| formula | space group | system | functional | remark | result | experiment |
|---|---|---|---|---|---|---|
| PrIrP | #109 | - | DFT-r2SCAN | - | E_f -1.27 eV atom⁻¹ | - |
| Hf3ZrO8 | P-1 | (102) surface, ending in 4 O over 2 O | DFT-r2SCAN | - | E_surf 1.58 J/m^2 | - |
| wurtzite indium monoantimonide | #186 | Te atom occupying a Sb lattice site (TeSb) | DFT-HSE06 | - | ε(0/+) − E_v 0.37 eV; E_c − ε(0/+) 0.00 eV | InSb (F-43m): defect level below the conduction band = 0.6 meV (for Te, donor, Sb site), defect level below the conduction band = 1 meV (for Te, shallow donor, approximate) |
| melilite-type distrontium zinc disilicate | - | Nd atom occupying a Sr lattice site (NdSr) | r2SCAN with HSE06 band edges | further charges may be stable | 300 K emission peak width (FWHM) for capture of a VBM hole by the 0 charge state 0.67 eV | - |
| In6TeO12 | R-3 | Mg on In's site, in the growth that favours it most | r2SCAN with HSE06 band edges | - | formation energy for E_F in the middle of the band gap 1.66 eV | - |
| monoclinic zirconium(IV) oxide | - | diffusion of Zr-site Mg via Zr vacancies, q = -6 | RPA+ on HSE06's orbitals | The guest and the vacancy have formal charges of one sign, so they may repel, and be kept together only by the definition; this method missed its lab check | E_m along [0 0 1] 1.97 eV | - |
| SrCa2LaAu4 | #166 | (0001) face, terminated by a half layer of Au, with Ca beneath | DFT-r2SCAN | - | E_vac − E_F 2.92 eV | - |
| EuCdPb | P63mc | dilute Mn solute | DFT-r2SCAN | it replaces Cd; with a chemical potential of -0.29 eV for the replaced atom | heat of solution with respect to the pure elemental solute 0.27 eV | - |
| RuAs (ruthenium monoarsenide) | #62 | (1 0 0) face, terminated by a half layer of Ru, with As beneath | DFT-r2SCAN | - | local magnetic moment of the topmost Ru atoms 0.27 μ_B | - |
| Cu2HgGeSeS3 | #8 | Sb atom occupying a Ge lattice site (SbGe), at the chemical potential limit most favorable to the defect | r2SCAN with HSE06 band edges | - | formation energy for E_F in the middle of the band gap 1.07 eV | - |
| MnSbSe4 | #10 | - | r2SCAN+rVV10 | - | E_f -0.43 eV atom⁻¹ | - |
| ZB gallium monoarsenide | - | Co atom occupying a Ga lattice site (CoGa) | r2SCAN with HSE06 band edges | further charges may be stable | N_unpaired (q = 0) 2; N_unpaired (q = -1) 3 | - |
| NaP (sodium monophosphide) | #19 | O atom occupying a P lattice site (OP), 4a position (0.15, 0.18, 0.12), optimal growth conditions for forming this defect | r2SCAN with HSE06 band edges | - | formation energy in the +1 charge state with the Fermi level at the valence band maximum 2.19 eV; formation energy in the 0 charge state with the Fermi level at the valence band maximum 2.27 eV; formation energy in the -1 charge state with the Fermi level at the valence band maximum 3.10 eV | - |
| CO2 | P42/mnm | (001) surface, ending in CO2 over CO2, from the bulk band edges | DFT-HSE06 | - | electron affinity (EA) 0.99 eV | - |
| wurtzite gallium mononitride | - | diffusion of Ga-site Mg via Ga vacancies, q = -4 | DFT-r2SCAN | The guest and the vacancy have formal charges of one sign, so they may repel, and be kept together only by the definition | E_mig within the (0 0 1) plane 2.22 eV; highest solute-jump saddle-point energy E_sp 1.86 eV; upper limit on E_mig for 3D diffusion 2.49 eV | - |
| Ba5Mo2N7 | #2 | (0 0 1) face, MoN-terminated, with BaN beneath | DFT-r2SCAN | - | E_surf 1.03 J/m^2 | - |